First-principles data

Calculations on a nitrogen–boron defect pair (N<sub>B</sub>–B<sub>N</sub>) in hexagonal BN (at the measured lattice, charge -1, spin 1/2, about C1 symmetry, nucleus: B with 3 N at 1.44 to 1.48 Å, 4.03 Å from the atom with the most spin) with r²SCAN on HSE06 geometries (remark: this charge is never the stable one) yield a ¹¹B quadrupolar coupling constant C<sub>Q</sub> of 3.26 MHz and a net unpaired spin inside the atomic Voronoi polyhedron of 0.053 electrons.